Q: What does r2SCAN give for Na3Ca3GaP4 (space group P6_3mc)?
A: The cv at 298 K is 0.665 J/g·K.